First-principles data

1. monoclinic Zr3Hf4CN6 (No. 8), fluorine-for-nitrogen substitution (F_N) (site 6 of 6), 1 in 18: HSEsol density of states within about 0.4 eV of the Fermi level 0.259 states/eV per atom
2. hexagonal Nb-Ir-Al compound Nb2IrAl3(10-10) (No. 194), 8.9 Å film: DFT-PBEsol density of states within about 0.2 eV of the Fermi level 0.504 states/eV per atom
3. tetragonal Co-Pd compound Co8Pd (No. 139), iron-for-cobalt substitution (Fe_Co) (next to 10 Co and 2 Pd), 1 in 24: DFT-PBEsol lattice constant a 7.484 Å, lattice constant c 3.528 Å, mean distance from the doped site to its 12 nearest neighbours 2.512 Å, change in volume per atom 0.315 %
4. FePdNi2B2 (Fmm2): PBEsol+DMFT computed band gap 0.00 eV
5. tetragonal Mn-Ni compound MnNi2(101) (No. 141), 10.4 Å film: r2SCAN+rVV10 work function 4.24 eV
6. monoclinic CaLaGaS4 (calcium lanthanum gallium sulfide) (No. 11): DFT (r2SCAN) computed band gap 1.91 eV
7. monoclinic MnSnSe4 (manganese tin selenide) (No. 10): rVV10 net moment 0.46 μB per atom
8. cubic Cu3AsS4 (No. 215): hybrid DFT (HSE06) (remark: doubtful: the average over energy may be far from the value at the Fermi level itself, and can even change the other way) density of states within about 0.4 eV of the Fermi level 0.151 states/eV per atom